{"compound": "InGaZnO4 (amorphous)", "system": "O atom (bonded to 2 In and 1 Ga; 3.54 Å from the defect) at an O vacancy holding one H (charge +1; as H on metal; the missing O was bonded to 2 In and 1 Zn; nearest metals In at 2.0 Å, In at 2.2 Å, Zn at 2.6 Å, Ga at 3.4 Å and Ga at 3.6 Å)", "method": "HSE06 on r2SCAN geometries", "remark": "such values missed their lab check; a learned potential made the glass; includes a lasting rearrangement of the glass", "¹⁷O quadrupole coupling C_Q (eQV_zz/h) [MHz]": 5.89}